Simulation summary

Li$_{2}$SrNb$_{2}$O$_{7}$ (#139) by DFT (r2SCAN) => modulus of rigidity (G) 74 GPa, Young's modulus 184 GPa